{"compound": "alpha-aluminium oxide", "space_group": "#167", "system": "C_O, charge +3, spin 1/2, about C1 symmetry, nucleus: O with 1 C at 1.41 Å and 3 Al at 1.89 to 2.19 Å, 1.41 Å from the atom with the most spin", "method": "DFT-HSE06", "isotropic ¹⁷O hyperfine coupling a [MHz]": -9.17, "axial ¹⁷O hyperfine coupling b (A∥ = a + 2b) [MHz]": -14.9, "quadrupole coupling eQVzz/h of ¹⁷O [MHz]": -7.81, "field-gradient asymmetry η": 0.49, "net spin on the atom (in its Voronoi cell) [electrons]": 0.078, "net s spin on the atom (in its PAW sphere) [electrons]": 0.001}
{"compound": "quartz (silicon dioxide)", "space_group": "#154", "system": "B_Si–N_O center, charge +1, spin 1/2, about C1 symmetry, nucleus: O with 1 B at 1.32 Å and 1 Si at 1.65 Å, 2.4 Å from the atom with the most spin", "method": "DD-PBE0 on HSE06 geometries", "isotropic ¹⁷O hyperfine coupling a [MHz]": -8.65, "axial ¹⁷O hyperfine coupling b (A∥ = a + 2b) [MHz]": -1.76, "quadrupole coupling eQVzz/h of ¹⁷O [MHz]": -5.34, "net spin on the atom (in its Voronoi cell) [electrons]": 0.009}
{"compound": "monoclinic HfO2", "space_group": "P21/c", "system": "interstitial N, charge 0, spin 1/2, about C1 symmetry, nucleus: O with 3 Hf at 2.04 to 2.11 Å, 3.18 Å from the atom with the most spin", "method": "PBEsol on HSE06 geometries", "isotropic ¹⁷O hyperfine coupling a [MHz]": -2.53, "axial ¹⁷O hyperfine coupling b (A∥ = a + 2b) [MHz]": -1.47, "net spin on the atom (in its Voronoi cell) [electrons]": 0.008}